Computed values

We ran r2SCAN on tetragonal SrFeRhSi<sub>2</sub> (space group I-4m2, No. 119) and found that its shear modulus is 62.2 GPa, its Young's modulus is 148 GPa, its Poisson ratio is 0.19, its density is 5.69 g/cm³, its hydrostatic bulk modulus is 72.3 GPa and its universal anisotropy index is 0.73. When RuSi2 (space group Cmce) is calculated with HSE06, the theoretical least direct gap is 1.14 eV and the theoretical band gap with spin-orbit coupling is 1.13 eV.